| formula | symmetry | case | functional | average outward displacement of the defect's nearest neighbors [Å] | greatest distance moved by any host atom [Å] |
|---|---|---|---|---|---|
| ordered GeS₀.₂₅Se₀.₇₅ | P2₁/m, No. 11 | neutral Se vacancy defect (site 1 of 3), 32-atom cell | r2SCAN+rVV10 | -0.453 | 0.586 |